DFT results

## CaNb2O6 (space group C2/m)
HSE06 results
theoretical energy gap: 5.28 eV